DFT results

formula, system, theory, remark, highest overall energy barrier for domain-wall motion past the defect in the easier direction [eV], "overall barrier to wall passage through the defect, higher-barrier direction [eV]"
"Ce on the Hf sublattice at the 180° domain boundary on (010) in polar orthorhombic Hf₀.₅Zr₀.₅O₂ (Pca2_1, No. 29)", "wall preserving the tetragonal pattern and polar-layer registry, alternating cation layers stacked along c, defect of charge 0 at (0, 0, 0) in the nonpolar parent cell, one per 53 Å² of wall, oxygen shifting only within its metal tetrahedron as the wall advances", r²SCAN+rVV10, not checked against measurements; the wall slides freely from some places, 0.389, 0.416